Computed values

| compound | symmetry | case | functional | remark | result |
|---|---|---|---|---|---|
| TiZr<sub>2</sub>CN<sub>2</sub> | P3m1, #156 | Ta substituting for Zr (next to 3 C and 3 N), substitution level 1/8 | optB88-vdW | - | density of electronic states g(E) within roughly 0.4 eV on either side of the Fermi level 0.346 states/eV per atom |
| Ga<sub>2</sub>Au<sub>2</sub>Y | I4/mmm, #139 | neutral antisite Y on the Ga sublattice, 25-atom host supercell | TASK | - | density of electronic states g(E) within roughly 0.4 eV on either side of the Fermi level 0.376 states/eV per atom |
| Zr2In | P63/mmc | neutral Zr vacancy (14-fold site), 36-atom cell | AM05 | - | density of electronic states g(E) within roughly 0.4 eV on either side of the Fermi level 1.014 states/eV per atom |
| Al<sub>3</sub>Pt<sub>2</sub> | P-3m1, #164 | Y substituting for Pt, substitution level 1/12 | SCAN+rVV10 | - | density of electronic states g(E) within roughly 0.4 eV on either side of the Fermi level 0.204 states/eV per atom |
| Nb<sub>2</sub>TiPtS<sub>8</sub> | P3m1, #156 | - | GFN1-xTB (tight binding) | - | density of electronic states g(E) within roughly 0.4 eV on either side of the Fermi level 0.920 states/eV per atom |
| VTi<sub>3</sub>Si<sub>2</sub>Ge<sub>2</sub> | Pmmm, #47 | - | r2SCAN+D3(BJ) | - | density of electronic states g(E) within roughly 0.4 eV on either side of the Fermi level 0.575 states/eV per atom |
| AlCuAu<sub>2</sub>Te<sub>4</sub> | I-42m, #121 | - | DFT (PBEsol) | - | density of electronic states g(E) within roughly 0.4 eV on either side of the Fermi level 0.484 states/eV per atom |
| rock salt uranium monoantimonide | - | Zr substituting for U, substitution level 1/16 | r2SCAN meta-GGA | - | density of electronic states g(E) within roughly 0.4 eV on either side of the Fermi level 1.057 states/eV per atom; spin polarization near the Fermi level 77.75 %; net spin magnetisation per cell 43.5 μB; maximum atom-resolved spin moment 2.702 μB |
| Nb3Ru | Pm-3n | neutral Nb vacancy, 32-atom cell | v2-sregTM | - | density of electronic states g(E) within roughly 0.4 eV on either side of the Fermi level 0.847 states/eV per atom |
| W3Ga | Pm-3n | Al substituting for Ga, 1 in 8 | DFT (PBEsol) | - | density of electronic states g(E) within roughly 0.4 eV on either side of the Fermi level 0.381 states/eV per atom |
| VW<sub>3</sub>S<sub>5</sub>Se<sub>3</sub> | Pm, #6 | - | r2SCAN+rVV10+SOC | - | density of electronic states g(E) within roughly 0.4 eV on either side of the Fermi level 0.262 states/eV per atom |
| Ti3Sn | Pm-3m | Lu substituting for Sn, 1 in 8 | HSE06 hybrid DFT | - | density of electronic states g(E) within roughly 0.4 eV on either side of the Fermi level 0.883 states/eV per atom |
| FeRu<sub>2</sub>Nb | P4/mmm, #123 | neutral Ru vacancy, 32-atom host supercell | r2SCAN meta-GGA | - | density of electronic states g(E) within roughly 0.4 eV on either side of the Fermi level 0.536 states/eV per atom; spin polarization near the Fermi level -21.18 %; net spin magnetisation per cell 35.07 μB; maximum atom-resolved spin moment 3.454 μB |
| PtLa<sub>6</sub>Se<sub>3</sub>S<sub>2</sub> | P-1, #2 | neutral antisite Pt on the La sublattice (next to 2 Pt, 1 S and 3 Se), 36-atom host supercell | DFT (PBEsol) | - | density of electronic states g(E) within roughly 0.4 eV on either side of the Fermi level 0.542 states/eV per atom |
| PtFe<sub>3</sub>Mn | Fmm2, #42 | - | MVS | doubtful: the cells may differ in a second way, such as a distortion that only some of them made, so their differences needn't come from the stated change | density of electronic states g(E) within roughly 0.4 eV on either side of the Fermi level 0.488 states/eV per atom; spin polarization near the Fermi level -46.21 %; maximum atom-resolved spin moment 3.522 μB |
| BaPtIrGe2 | I-4m2 | neutral Ir vacancy, 25-atom cell | N12 | - | density of electronic states g(E) within roughly 0.4 eV on either side of the Fermi level 0.463 states/eV per atom |
| Ti<sub>2</sub>Nb<sub>4</sub>TaC<sub>7</sub> | R-3m, #166 | N substituting for C (next to 6 Ti), 4.76% N substitution | r2SCAN meta-GGA | - | density of electronic states g(E) within roughly 0.4 eV on either side of the Fermi level 0.315 states/eV per atom |
| Ni<sub>4</sub>Co<sub>3</sub>Fe<sub>3</sub> | P3m1, #156 | - | DFT (PBEsol) | - | density of electronic states g(E) within roughly 0.4 eV on either side of the Fermi level 1.132 states/eV per atom; spin polarization near the Fermi level -37.94 %; maximum atom-resolved spin moment 2.359 μB |
| WMo11 | Immm | neutral Mo vacancy (site 3 of 5), 24-atom cell | DFT (PBEsol) | - | density of electronic states g(E) within roughly 0.4 eV on either side of the Fermi level 0.685 states/eV per atom |
| InPt<sub>3</sub> | C2/m, #12 | neutral H at an interstitial site, 32-atom host supercell | r2SCAN+SOC | - | density of electronic states g(E) within roughly 0.4 eV on either side of the Fermi level 0.534 states/eV per atom |
| B20 PtAl | P213 | Mg substituting for Al, 12.5% Mg | DFT (PBEsol) | - | density of electronic states g(E) within roughly 0.4 eV on either side of the Fermi level 0.325 states/eV per atom |
| CuAg<sub>7</sub> | Fm-3m, #225 | Au substituting for Cu, substitution level 1/4 | r2SCAN meta-GGA | - | density of electronic states g(E) within roughly 0.4 eV on either side of the Fermi level 0.258 states/eV per atom |
| Zn<sub>2</sub>Cu<sub>9</sub>Zr | C2/m, #12 | neutral antisite Zn on the Cu sublattice (site 3 of 3), 36-atom host supercell | HISS | - | density of electronic states g(E) within roughly 0.4 eV on either side of the Fermi level 0.356 states/eV per atom |
| Fe<sub>2</sub>RuCa<sub>2</sub>BaO<sub>9</sub> | P3m1, #156 | - | DFT (PBEsol) | - | density of electronic states g(E) within roughly 0.4 eV on either side of the Fermi level 0.414 states/eV per atom; spin polarization near the Fermi level 21.11 %; highest Γ-point phonon frequency of the simulation cell 656.5 cm-1; maximum atom-resolved spin moment 2.835 μB |